DFT-r2SCAN run on VB (space group Pnma, orthorhombic) finished: magnitude of the B quadrupole coupling constant = 0.187 MHz, highest-frequency B NQR line = 0.098 MHz
DFT-r2SCAN run on NiInTaSe3 (space group P21/m) finished: magnitude of the In quadrupole coupling constant = 73.5 MHz, highest-frequency In NQR line = 11.5 MHz, electric field gradient Vzz at Ta = -10.2 ×10²¹ V/m², Ta quadrupolar asymmetry parameter ηQ = 0.57, magnitude of the Ta quadrupole coupling constant = 785 MHz, highest-frequency Ta NQR line = 162 MHz
r2SCAN+U+rVV10 run on KNaMoBr6 (space group P-31c) finished: magnitude of the Na quadrupole coupling constant = 0.609 MHz, highest-frequency Na NQR line = 0.305 MHz, electric field gradient Vzz at Mo = 14.3 ×10²¹ V/m², Mo quadrupolar asymmetry parameter ηQ = 0.00, magnitude of the Mo quadrupole coupling constant = 7.61 MHz, highest-frequency Mo NQR line = 2.28 MHz
r2SCAN+rVV10 run on Ba7AuBi2O2 (space group I4/mmm, tetragonal) finished: magnitude of the O quadrupole coupling constant = 1.52 MHz, highest-frequency O NQR line = 0.457 MHz